crystal & symmetry & case & method & remark & E$_{form}$ [eV per atom] \\
\hline
Sc3Si & Pnma & - & MACE-MPA-0 (machine-learned potential) & - & -0.5 \\
Zr$_{8}$C$_{2}$SO & C2/m, monoclinic & - & SevenNet-l3i5 (machine-learned potential) & - & -1.0 \\
Mg$_{3}$Y$_{2}$CuAu & Amm2, orthorhombic & - & r²SCAN & - & -0.4 \\
Sr$_{4}$Zn & I4/m, tetragonal & - & GGA-PBEsol & - & 0.0 \\
ZrCl$_{2}$Br$_{2}$ & P2/c, monoclinic & - & rev-vdW-DF2 & - & -1.8 \\
SnAu$_{2}$F$_{8}$ & P$\bar{1}$, triclinic & 2D slab, 1 layer & r²SCAN+D3(BJ) & - & -1.7 \\
BaIrPtO6 & P312 & - & SevenNet-0 (machine-learned potential) & - & -1.2 \\
orthorhombic K$_2$RbI$_3$ & Immm & - & GGA-PBEsol & - & -1.6 \\
MgSnP & R$\bar{3}$m, rhombohedral & - & rVV10 & doubtful: it includes the strain energy of another functional's geometry & -0.3 \\
Hf$_{2}$Pt$_{2}$S$_{3}$Se$_{5}$ & Cm, monoclinic & - & rVV10 & - & -0.8 \\
Ca3PBr2Cl & P4/mmm & - & mBEEF & - & -2.1 \\
NbW$_{6}$CN$_{6}$ & P3m1, trigonal & - & BEEF-vdW & doubtful: it includes the strain energy of another functional's geometry & -0.2 \\